| Crystal | Space group | System | Method | Remark | Result |
|---|---|---|---|---|---|
| tetragonal BeZnGe2As4 | I-42m | Te_As, 1 in every 16 substituted | GGA-PBEsol | doubtful | substitution energy 0.4 eV |
| orthorhombic Sr2HfS4 | Pbam | - | r²SCAN+D3(BJ)-ATM | - | calculated widest gap near the Fermi level 1.834 eV; calculated gap between filled and empty levels 1.834 eV |
| tetragonal Ta2Si | I4/mcm | Au_Si, 1 in every 8 substituted | GGA-PBEsol | - | substitution energy 2.0 eV |
| rhombohedral ScVO3 | R3c | - | GGA-PBEsol | - | formation energy -3.0 eV/atom |
| Pt2PdTeSe5 | Cm | - | rVV10 | - | density of states within about 0.4 eV of the Fermi level 0.350 states/eV per atom; energy of mixing from Pt2PdTe6 and Pt2PdSe6 in the P-31m structure 6.354 meV/atom |
| tetragonal ZrV2Ga4 (101) | I4/mmm | t_film = 8.0 Å | r²SCAN+D3(BJ)-ATM | - | surface energy 1.9 J/m2 |
| triclinic In2Ga2Al2N3AsP2 | P1 | - | r²SCAN | - | density 4.900 g/cm³; mean distance to the nearest neighbour 2.109 Å; lattice constant a 6.245 Å; lattice constant b 6.254 Å; lattice constant c 6.985 Å; mean distance from Ga to its nearest neighbour 1.977 Å |
| trigonal MgLaRu | P31m | neutral V_La, 27-atom supercell | HISS | - | density of states within about 0.4 eV of the Fermi level 0.377 states/eV per atom |
| Pd3Sn2S2 | I213 | neutral Sn-on-S antisite, 28-atom cell, from the pure elements | HSE | doubtful: it includes the strain energy of another functional's geometry | formation energy 0.7 eV |
| tetragonal NbRu3 (100) | I4/mmm | t_film = 3.8 Å | r²SCAN | - | density of states within about 0.2 eV of the Fermi level 1.629 states/eV per atom |
| rhombohedral RbGdO2 (11-20) | R-3m | t_film = 3.5 Å | HSE | - | ionization energy 4.2 eV |
| Mg3La2Pd2 | C2/m | (100) surface, 14.4 Å film | r²SCAN | - | mean distance to the nearest neighbour 2.797 Å; distance between the film's outermost nuclei 12.58 Å; shortest distance between two atoms 2.657 Å |
| tetragonal Ti2Sn (001) | I4/mmm | t_film = 18.0 Å | HSE | - | density of states within about 0.2 eV of the Fermi level 0.772 states/eV per atom |
| orthorhombic ordered ZrI0.5Br2.5 | Amm2 | Te_I, 1 in every 4 substituted | rVV10 | - | substitution energy 0.7 eV |
| MgMnTeO6 | P312 | neutral Te interstitial, 27-atom cell | EV93 | not the ground state | calculated widest gap near the Fermi level 0.203 eV; calculated gap between filled and empty levels 0.203 eV |
| Cd7HgSe7Te | P3m1 | Li substituting for Cd (site 1 of 7), 1 in 21 | GGA-PBEsol | - | calculated gap between filled and empty levels 0.000 eV |
| VPd | P4/nmm | (001) surface, 5.9 Å film | DFT-LDA | doubtful: it includes the strain energy of another functional's geometry | surface energy 2.2 J/m2 |
| alpha-ZrNCl | Pmmn | sheet, 3 layers | r²SCAN+D3(BJ) | - | mean electron effective mass 0.37 m_e |
| monoclinic As2O3 | C2 | Ge_As, 1 in every 12 substituted | HSE06+D3(BJ) | - | substitution energy 0.7 eV |
| tetragonal Pd6AuAg | P4/mmm | - | HSE | - | density of states within about 0.4 eV of the Fermi level 0.753 states/eV per atom |
| Al5Sb3Se3 | Pmm2 | - | GGA-PBEsol | - | calculated band gap 0.6 eV |
| orthorhombic ordered AlAs0.5Sb0.5 (110) | Amm2 | t_film = 7.7 Å | HSE | - | density of states within about 0.2 eV of the Fermi level 0.086 states/eV per atom |
| L12 TiPd3 | - | - | LDA (VWN) | - | density of states within about 0.4 eV of the Fermi level 0.911 states/eV per atom |
| ZnGeO3 | Pnma | - | DFT-LDA | - | calculated widest gap near the Fermi level 2.060 eV; calculated gap between filled and empty levels 2.060 eV |
| monoclinic Y2OBr2 | C2/m | - | r²SCAN+D3(BJ) | - | volume 25 Å³/atom |
| triclinic Sr2Ga6Al7Si | P1 | two widely spaced dopants | r²SCAN+SOC | - | density of states within about 0.4 eV of the Fermi level 0.254 states/eV per atom |
| beta-Ti3Au | Pm-3n | Pb_Au, 1 in every 8 substituted | rev-vdW-DF2 | doubtful: it includes the strain energy of another functional's geometry | substitution energy 1.6 eV |
| tetragonal Hf4IrAuSi4 | P4/m | - | MACE-MPA-0 (machine-learned potential) | - | bulk modulus 157 GPa |
| rhombohedral MgYAu4Zn2 (11-20) | R-3m | t_film = 4.5 Å | r²SCAN | - | work function 4.1 eV |
| double perovskite La2CoMnO6 (010) | P21/c | t_film = 10.8 Å | SOGGA | - | density of states within about 0.2 eV of the Fermi level 0.478 states/eV per atom; spin polarisation near the Fermi level -96.65 %; largest spin moment on one atom 2.758 μB |
| cubic VWMoRu (110) | F-43m | t_film = 8.7 Å | HSE | - | density of states within about 0.2 eV of the Fermi level 0.639 states/eV per atom |
| monoclinic Ti5FeN6 (010) | C2/m | t_film = 8.9 Å | r²SCAN | not the ground state | surface energy 3.0 J/m2 |